First-principles data

At the DD-PBE0 on HSE06 geometries level, a W-on-Ga substitution (W_Ga) in zinc-blende gallium arsenide (space group F-43m) (charge 0, spin 1/2, about D2d symmetry, nucleus: As with 1 W at 2.45 Å and 3 Ga at 2.47 Å, 2.45 Å from the atom with the most spin, mean of 4 alike) (remark: the ground state is unsure; the isotropic part lacks core polarization) shows a ⁷⁵As isotropic hfcc of -39.3 MHz and an axial component T of the As-75 hyperfine tensor (A∥ = a_iso + 2T) of -3.51 MHz.
According to DFT-HSE06, As on Si's site next to Ga on Si's site in alpha-quartz SiO2 (space group P3221) (charge -1, spin 1/2, about C1 symmetry, nucleus: As with 4 O at 1.69 to 1.88 Å, part of the defect and with the most spin) (remark: this charge is never the stable one; the isotropic part lacks core polarization; in a test radical the isotropic part was over 25% off the all-electron value) has a ⁷⁵As isotropic hfcc of 4040 MHz and an axial component T of the As-75 hyperfine tensor (A∥ = a_iso + 2T) of 90.1 MHz.